Calculated properties

- CoNi3Si4 [R3, rhombohedral]: AM05 D(EF) 0.237 states/eV per atom